According to r2SCAN on r2SCAN+rVV10 geometries, HfS2:Nb (space group P-3m1) with Nb substituting 2.08% of Hf, [Nb_Hf] = 3.1×10²⁰ cm⁻³ (bulk layered crystal, periodic array of neutral dopants, at the undoped r2SCAN+rVV10 lattice, site symmetry 2/m, no spin-orbit coupling) (remark: not checked against measurements; another form is close in energy, and other methods may prefer it) has a mag. moment/dopant of 1 Bohr magnetons, a site-projected magnetic moment of Nb of 0.61 Bohr magnetons and a magnetic moment on the nearest neighbors of Nb of 0.03 Bohr magnetons.
According to TASK on r2SCAN geometries, β-phase Ga2O3 (C2/m) doped on Ga sites to Pb/(Pb + Ga) = 1.67 at.% (6.3×10²⁰ Pb atoms/cm³) (periodic neutral impurity centers of C1h symmetry, 6 O in the first coordination shell, pristine r2SCAN lattice vectors, non-SOC calculation) (remark: not checked against measurements; another form is close in energy, and other methods may prefer it) has a mag. moment/dopant of 1 Bohr magnetons, a site-projected magnetic moment of Pb of 0.38 Bohr magnetons and a magnetic moment on the nearest neighbors of Pb of 0.61 Bohr magnetons.
At the LAK on r2SCAN+rVV10 geometries level, 2H-MoTe2 (P63/mmc) with Re on 12.5% of the Mo sites (1.6×10²¹ cm⁻³) (bulk layered crystal, periodic array of neutral dopants, at the undoped r2SCAN+rVV10 lattice, site symmetry mm2, no spin-orbit coupling) (remark: not checked against measurements; another form is close in energy, and other methods may prefer it) shows a mag. moment/dopant of 1 Bohr magnetons, a site-projected magnetic moment of Re of 0.58 Bohr magnetons and a magnetic moment on the nearest neighbors of Re of -0.08 Bohr magnetons.
At the TASK on r2SCAN geometries level, AlP (F-43m) with O on 1.56% of the P sites (3.8×10²⁰ cm⁻³) (periodic array of neutral dopants, at the undoped r2SCAN lattice, site symmetry 3m, no spin-orbit coupling) (remark: not checked against measurements) shows a mag. moment/dopant of 1 Bohr magnetons, a site-projected magnetic moment of O of 0.04 Bohr magnetons and a magnetic moment on the nearest neighbors of O of 0.22 Bohr magnetons.
At the DFT (r2SCAN) level, GaAs (F-43m) with Zr replacing 3.12% of the Ga atoms (6.9×10²⁰ cm⁻³) (neutral dopants in a periodic supercell, undoped r2SCAN lattice parameters, without SOC) (remark: not checked against measurements) shows a mag. moment/dopant of 1 Bohr magnetons, a site-projected magnetic moment of Zr of 0.51 Bohr magnetons and a magnetic moment on the nearest neighbors of Zr of -0.04 Bohr magnetons.
According to HSE06 on r2SCAN geometries, GaN (hexagonal, P63mc) with 2.78% Ca occupancy on the Ga site (1.2×10²¹ cm⁻³) (neutral dopants in a periodic supercell, undoped r2SCAN lattice parameters, without SOC) (remark: not checked against measurements) has a mag. moment/dopant of 1 Bohr magnetons, a site-projected magnetic moment of Ca of 0.04 Bohr magnetons and a magnetic moment on the nearest neighbors of Ca of 0.51 Bohr magnetons.
According to LAK on r2SCAN geometries, InGaZnO4 (R3m) with W on 4% of the Zn sites (4.9×10²⁰ cm⁻³) (crystal with Ga and Zn in separate layers, periodic array of neutral dopants, at the undoped r2SCAN lattice, site symmetry 3m, no spin-orbit coupling) (remark: not checked against measurements) has a mag. moment/dopant of 2.02 Bohr magnetons, a site-projected magnetic moment of W of 1.54 Bohr magnetons and a magnetic moment on the nearest neighbors of W of 0.12 Bohr magnetons.